DFT results

Task: estimate the HSE06 hybrid DFT result for Ta on Ga's site in beta-Ga2O3 (C2/m) (charge +1, spin 1/2, on the Ga site with 6 O at a mean 2.00 Å, about Cs symmetry, nucleus: Ga with 4 O at 1.82 to 1.89 Å, 3.49 Å from the atom with the most spin, mean of 2 alike) (remark: sensitive to the k-mesh; rough, as it's sensitive to the k-mesh; the isotropic part lacks core polarization).
Answer: isotropic hf interaction constant a of ⁶⁹Ga 11.0 MHz and Ga-69 dipolar hyperfine constant A_dip (A∥ = A_iso + 2A_dip) 0.58 MHz

Task: estimate the optB88-vdW//rev-vdW-DF2 result for the reaction CH3CH2OH* → CH2CH2OH* + H* on Rh(111) precovered with 1.9 (EtCp) per nm² (1.57 nm² cell) (remark: the same calculation in rev-vdW-DF2 missed its lab check on clean surfaces' barriers; any barrier to entering the layer is left out).
Answer: transition-state energy relative to the gas-phase reactant 0.18 eV

Q: What does HSE06 on r²SCAN geometries give for an O atom (bonded to 4 Zn; 3.22 Å from the defect) at an O vacancy holding one H (charge +1; as H on metal; the missing O was bonded to 1 Ga and 3 Zn; nearest metals Zn at 1.8 Å, Zn at 1.9 Å, Zn at 2.8 Å, Ga at 3.0 Å and Zn at 3.2 Å) in amorphous GaZnO_x (Ga/Zn = 1/2) (remark: such values missed their lab check; a learned potential made the glass; includes a lasting rearrangement of the glass)?
A: The ¹⁷O quadrupolar coupling constant C_Q is 2.84 MHz.

Q: What does DD-r²SCAN give for the complex formed by a substitutional bismuth dopant and a substitutional sulfur dopant (Bi_Si–S_Si) in Si (energetically preferred configuration in each charge state)?
A: The relaxation volume for q = +1, EF at the VBM is 13.4 Å³, the ΔV_rel (q = +1, EF = EC) is 10.7 Å³, the gradient of formation energy against tensile biaxial strain, (001) plane, charge +1, p-type limit (EF at VBM) is -105 meV/%, the strain derivative of the defect formation energy for uniaxial stress along [110] (tensile strain positive), charge state +1, EF at the VBM, minimum over defect orientations is -95 meV/% and the maximum strain derivative of the defect formation energy over orientations, uniaxial tension along [110], charge state +1, Fermi level at the VBM is -3 meV/%.

Task: estimate the r²SCAN with semicore states result for a Ga atom (bonded to 4 O at 1.81 to 1.89 Å) (the lower in coupling of 2 such) in amorphous InGaO_x (In/Ga = 1/5) (pristine structure from quench run 4) (remark: such values missed their lab check; a learned potential made the glass).
Answer: ⁷¹Ga NMR quadrupolar coupling parameter C_Q 19.2 MHz

Q: What does HSE06 on r²SCAN+rVV10 geometries give for P42/nmc-phase HfO₂ whose cation sites are 6.25% Lu and whose O sites are 1.56% vacant, the vacancies compensating the dopant (epitaxially strained to the (111) plane of the polar phase at +2% biaxial strain, in its own lowest-energy orientation, single Hf₃₀Lu₂O₆₃ SQS) (remark: the same calculation in r2SCAN+rVV10 missed its lab check; the tetragonal cell is distorted, and is tetragonal only on average)?
A: The energy difference from the polar Pca2_1 film, E − E_film(Pca2_1) is 20.8 meV per formula unit.

Q: What does r²SCAN ΔSCF on r²SCAN+rVV10 geometries give for a Cl atom (in Cl3Hf; bonded to Hf; Cl-Hf 2.34 Å) of reacted HfCl4 (split into Cl3Hf (on Hf and O) and Cl (on Hf)) on clean amorphous HfO₂ surface (surface coverage 0.84 nm⁻²) (remark: its lab check passed, but had no case like this; one small patch, and a learned potential made the glass; other products may be lower)?
A: The Cl 2p3/2 BE (vs. E_vac of the adsorbate-free surface, one-point calibration to experiment) is 204.02 eV.

Q: What does r2SCAN meta-GGA give for a-InGaZnO (In:Ga:Zn = 10:1:1) with one O atom replaced by Cl (site: O, original coordination: 3 In (2.01, 2.12, 2.14 Å), Fermi level: CBM, reference states: ½Cl₂ and ½O₂) (remark: a learned potential made the glass; not checked against measurements; one site in one model; includes a lasting rearrangement of the glass)?
A: The ΔEf (charge +1) is 0.64 eV.

Task: estimate the LAK on r²SCAN geometries result for a Ga atom (bonded to 4 O; 3.85 Å from the defect) at an O vacancy (charge 0; the missing O was bonded to 2 In and 1 Zn; nearest metals Zn at 1.3 Å, In at 2.1 Å, In at 2.2 Å, Ga at 2.9 Å and Ga at 3.0 Å) in amorphous In-Ga-Zn oxide (In:Ga:Zn = 2:1:3) (remark: such values missed their lab check; a learned potential made the glass).
Answer: ⁷¹Ga NMR quadrupolar coupling parameter C_Q -7.6 MHz

Task: estimate the HISS result for Cl on O's site in amorphous In-Ga-Zn oxide (In:Ga:Zn = 1:1:2) (mean over sites) (remark: a learned potential made the glass; not checked against measurements; the sites that gave a value needn't be typical).
Answer: Fermi level, counted upwards from the conduction band minimum, at which the ion takes two electrons and parts into a neutral O vacancy and a distant ion (charge +1) 0.05 eV

Q: What does r²SCAN+rVV10 give for the etch step (*N)(*O)2Si(NH2) + HF(g) + H2O(g) → (*N)(*O)SiF(NH2) + *OH + H2O(g) (HF breaking the Si-O back bond, with H2O as the proton's relay) on amorphous Si₂N₂O with 1.7 × 10¹⁴ NH₂/cm², 3.4 × 10¹⁴ OH/cm² and 3.4 × 10¹⁴ NH/cm² (reacting Si: initial d(Si-O) = 1.63, 1.64 Å, d(Si-N) = 1.71, 1.72 Å, 1.63 Å bond broken, 1.18 nm² supercell) (remark: its edge-sharing tetrahedra may be unusually reactive; one patch of a glass that a learned potential made; one site of one small amorphous model; the surface is metastable, as it has a lower form)?
A: The zero-point correction ΔE_ZPE to the energy of reaction from isolated reactants to isolated products is 0.12 eV.

Q: What does HSE06 hybrid DFT give for O vacancy close to the Ge(001)/GeO₂ interface (site in the amorphous GeO₂ film, 0.9 Å off interface 2, CN = 2 (Ge)) (remark: one site in one model; shallow levels aren't counted)?
A: The charge state of lowest formation energy over the whole Ge band gap is 0.00 e.

Q: What does rev-vdW-DF2 give for Al(N(CH3)2)2Cp adsorbed on Al-terminated D023-ZrAl3(110) (remark: this method missed its lab check)?
A: The formation energy relative to gas-phase Al(N(CH₃)₂)2Cp is -3.08 eV and the formation energy w.r.t. Al(s) + CH₄(g) + NH₃(g) + H₂(g) is 6.15 eV.

Task: estimate the LAK with a full core hole on r²SCAN geometries result for an O atom (neighbours In at 2.12 Å (which has 6 O), In at 2.14 Å (5 O), In at 2.15 Å (6 O)) in low-density amorphous InGaZnO₄ (5.24 g/cm³) (sample 8, generated by quenching, no defect introduced, smeared by 1 eV, energy axis anchored to the peak position measured for ZnO) (remark: such values missed their lab check; a learned potential made the glass).
Answer: O K-edge absorption threshold (taken at a cross-section of 0.25 Mb) 531.13 eV, absorption-weighted mean photon energy ⟨E⟩ at the O K edge from 528 to 548 eV 538.09 eV, location of the 1st of 2 maxima in the O K-edge absorption cross-section 532.7 eV and O K-edge photoabsorption peak location (no. 2 of 2) 538.9 eV

Q: What does r²SCAN+rVV10 give for an O atom (in AlHO; bonded to H and Al) of the adsorbed product of the step (O)2AlCl* + H2O → (O)2Al(OH)* + HCl (earlier: AlCl3 monomer binds at O-H and loses Cl as HCl, then the grafted group loses Cl as HCl to another O-H) on hydroxylated α-Al₂O₃(0001) termination with 15.3 μ-OH/nm² (surface coverage 0.73 nm⁻²) (remark: the product may have lower forms)?
A: The oxygen–hydrogen bond length is 0.96 Å, the oxygen–aluminum bond length is 1.72 Å and the Δz above the uppermost heavy atom of the adsorbate-free surface is 2.4 Å.

Task: estimate the HSE06 hybrid DFT result for the complex formed by a substitutional boron dopant and oxygen at an interstitial site (B_Ge–Oᵢ) in Ge (at the measured lattice, charge -1, C1 but nearly Cs symmetry, local vibrational mode: the 2nd highest of 5, shared by the defect's O and B).
Answer: harmonic frequency calculated in the 64-atom host supercell with one k-point 598 cm^-1

Q: What does HSE06 hybrid DFT give for an O vacancy with added NH near the interface of amorphous SiO2 on amorphous InGaZnO4 (6.4 Å into the amorphous InGaZnO4 from interface 1) (remark: one site in one model; the passivant doesn't stay bonded at the defect)?
A: The net spin moment of the cell at charge +5 is 1 Bohr magnetons and the Hirshfeld spin on the main spin-bearing atom, N, q = +5 is 0.53 Bohr magnetons.

Q: What does DD-RSH-CAM give for gold substituting for zinc (Au_Zn) in zinc-blende SZn (F-43m) (remark: this method missed its lab check on levels)?
A: The 0–0 transition energy for electron capture starting from charge state 0 is 2.69 eV, the structural relaxation energy after a defect of charge 0 captures an electron is 0.32 eV, the mean phonon energy of the q → q − 1 electron-capture transition with q = 0 is 33 meV, the classical activation energy for non-radiative electron capture by a centre of charge 0 is 4.33 eV, the free-to-bound emission peak (radiative electron capture, initial q = 0) is 2.37 eV and the emission FWHM at 300 K for electron capture in charge state 0 is 0.32 eV.

Q: What does r²SCAN with HSE06 band edges give for Mo on Ti's site in rhombohedral BaTiO3 (R3m) (remark: a further charge may be stable)?
A: The q_max (stable charge states) is 2 e and the lowest value of q among the stable charge states is -1 e.

Task: estimate the rev-vdW-DF2 result for the surface reaction CH₂CHCC_ads → CHCHCC_ads + H_ads on Ti₅Si₃(0001), Si/Ti termination (remark: not checked against measurements; the program warned about an electronic state).
Answer: surface reaction energy ΔE, each adsorbate in its own cell -0.78 eV

Q: What does PBEsol on HSE06 geometries give for iridium at an interstitial site (Irᵢ) in quartz (O₂Si) (P3₂21) (charge state +2, total spin 1/2, approximate point group C1)?
A: The net unpaired spin on all iridium atoms combined is 0.80 electrons, the net unpaired spin on all oxygen atoms combined is 0.20 electrons and the net unpaired spin on all silicon atoms combined is 0.01 electrons.

Task: estimate the r2SCAN meta-GGA result for a pair of substitutional silicon (replacing molybdenum) and interstitial carbon atoms in Mo (Im-3m) (108-site supercell, pair distance 1.82 Å, no shared host neighbors, C coordinated to 5 Mo).
Answer: nearest C–Mo separation 2.00 Å

Q: What does optB88-vdW//rev-vdW-DF2 give for the CH₃CCH₂* → CH₂CCH₂* + H* step on the (001) face of Al/Cu-terminated η2-CuAl, indexed with b < c < a (remark: the same calculation in rev-vdW-DF2 missed its lab check)?
A: The Ea from the adsorbed reactant is 0.75 eV.

Task: estimate the HSE06 hybrid DFT result for Si on In's site next to interstitial H in zinc-blende InP (F-43m) (charge +1, spin 1/2, about C3v symmetry, nucleus: In with 4 P at 2.54 to 2.55 Å, 2.55 Å from the atom with the most spin, mean of 3 alike) (remark: this charge is never the stable one).
Answer: net spin within the atom's Voronoi cell 0.004 electrons, net s-electron spin within the atom's projector augmented-wave sphere -0.002 electrons, spin-up minus spin-down p occupation in the atom's PAW sphere -0.003 electrons and d-orbital spin population in the atom's PAW sphere 0.004 electrons